Crystal; Symmetry; System; Functional; Remark; Volume [A^3/atom]
SrCrFeP2; #119; -; hybrid DFT (HSE06); doubtful; 18.2
GeSi5; #13; +3% isotropic strain within the (001) plane; GFN1-xTB (tight binding); -; 23.1
CoPtSe4; #13; -; r2SCAN+rVV10; -; 19.1
Sn2Pb2GeSTe4; #44; -1% isotropic strain within the (001) plane; DFT (r2SCAN); -; 31.1
Fe2KSe2; I4/mmm; -; PET-OMat-S (machine-learned potential); -; 20.9
Au2Ag2Ga; #15; -; hybrid DFT (HSE06); -; 17.3
In2CaF4; #139; -; r2SCAN+rVV10; -; 16.5
GeTiO3; #99; under an applied pressure of 8 GPa; SevenNet-l3i5 (machine-learned potential); -; 11.8